Simulation summary

At the r2SCAN+rVV10 level, atomic F adsorbed on bare diamond(100), with symmetric dimers (2×1) (at an adsorbate coverage of 0.99 per square nanometre) shows a shortest bond from adsorbate F to surface C of 1.37 Å.